SevenNet-l3i5+D3(BJ) (machine-learned potential) gives Ti substituting for Ru (site 1 of 3) in Ru2Ge3 in P-4c2 (1 in 16) an energy of substitution of 0.0 eV. PBEsol predicts that neutral Vac_As (site 1 of 2) in ordered YAs0.75Sb0.25 in Cmmm (32-atom cell) has a near-Fermi-level density of states (DOS, window half-width ≈ 0.4 eV) of 0.219 states/eV per atom.